Calculated properties

When InTi4CuSe8 [I-4m2, #119] is calculated with PBEsol+DMFT, the maximum long-time d-shell magnetic moment in the paramagnetic phase is 0.508 μB and the largest instantaneous d-shell magnetic moment is 1.585 μB. When a (110) slab of AuNbZr2 [P4/mmm, #123] (4.8 Å film) is calculated with PBEsol+DMFT, the maximum long-time d-shell magnetic moment in the paramagnetic phase is 0.236 μB, the largest instantaneous d-shell magnetic moment is 1.791 μB and the mass enhancement m*/m is 1.071. When Cu substituting for Ru in Ba3CaRu2O9 [P-3m1] (16.7% Cu) is calculated with PBEsol+DMFT, the maximum long-time d-shell magnetic moment in the paramagnetic phase is 1.981 μB and the largest instantaneous d-shell magnetic moment is 2.431 μB. We ran PBEsol+DMFT on GaAlFe2La4C2 [I4/mmm, #139] and found that its maximum long-time d-shell magnetic moment in the paramagnetic phase is 0.973 μB, its largest instantaneous d-shell magnetic moment is 2.033 μB and its mass enhancement m*/m is 1.950. We ran PBEsol+DMFT on TiZr2CN2 [P3m1, #156] and found that its maximum long-time d-shell magnetic moment in the paramagnetic phase is 0.004 μB and its largest instantaneous d-shell magnetic moment is 1.442 μB. We ran PBEsol+DMFT on a (0001) slab of Rh3Ta [P63/mmc, #194] (6.6 Å film) and found that its maximum long-time d-shell magnetic moment in the paramagnetic phase is 0.138 μB, its largest instantaneous d-shell magnetic moment is 1.282 μB and its mass enhancement m*/m is 1.178. We ran PBEsol+DMFT on a neutral Ir-on-Fe antisite defect (Ir_Fe) in IrFe3Sc2 [R-3m, #166] (24-atom cell) and found that its maximum long-time d-shell magnetic moment in the paramagnetic phase is 1.547 μB and its largest instantaneous d-shell magnetic moment is 2.249 μB. We ran PBEsol+DMFT on Al4CoRu3 [P4/mmm, #123] and found that its maximum long-time d-shell magnetic moment in the paramagnetic phase is 0.149 μB and its largest instantaneous d-shell magnetic moment is 1.389 μB. We ran PBEsol+DMFT on Pd5ScTe [P4/mmm, #123] and found that its maximum long-time d-shell magnetic moment in the paramagnetic phase is 0.021 μB and its largest instantaneous d-shell magnetic moment is 0.669 μB. We ran PBEsol+DMFT on Ni2PtZr2 [P4/mbm, #127] and found that its maximum long-time d-shell magnetic moment in the paramagnetic phase is 0.028 μB, its largest instantaneous d-shell magnetic moment is 1.029 μB and its mass enhancement m*/m is 1.073. When Al substituting for Si in FeCoSi [Pnma] (1 in 8) is calculated with PBEsol+DMFT, the maximum long-time d-shell magnetic moment in the paramagnetic phase is 1.270 μB and the largest instantaneous d-shell magnetic moment is 2.043 μB. We ran PBEsol+DMFT on a (110) slab of ordered TiIn0.5Al0.5 [P4/mmm, #123] (4.1 Å film) and found that its maximum long-time d-shell magnetic moment in the paramagnetic phase is 0.780 μB, its largest instantaneous d-shell magnetic moment is 1.779 μB and its mass enhancement m*/m is 1.998.